First-principles data

[DFT-r2SCAN] Cu2Te2O5Br2 (P-4, No. 81), at T = 600 K: median MFP of heat-carrying phonons = 6.3 nm, median phonon group velocity (heat-carrying modes) = 1.6 km s⁻¹, median relaxation time τ of the heat carriers = 3.9 ps
[DFT-HSE06] half-Heusler HoPtSb, holes: (S²σ/τ)_max at T = 300 K = 9.9 ×10¹⁰ W/(m K² s), (S²σ/τ)_max at T = 600 K = 26 ×10¹⁰ W/(m K² s), (S²σ/τ)_max at T = 900 K = 46 ×10¹⁰ W/(m K² s)
[DFT-r2SCAN] InAl2CrS6 (C2/c, No. 15), at T = 600 K: median MFP of heat-carrying phonons = 55 nm, median phonon group velocity (heat-carrying modes) = 3.2 km s⁻¹, median relaxation time τ of the heat carriers = 14 ps
[HSE06 + SOC] Sr2Bi2O5 (P2_1/m, No. 11), electrons: thermoelectric power (TEP) at 900 K with doping of 1e+18 per cubic centimetre = -717 μV/K, thermoelectric power (TEP) at 900 K with doping of 1e+19 per cubic centimetre = -519 μV/K, thermoelectric power (TEP) at 900 K with doping of 1e+20 per cubic centimetre = -322 μV/K, thermoelectric power (TEP) at 900 K with doping of 1e+21 per cubic centimetre = -131 μV/K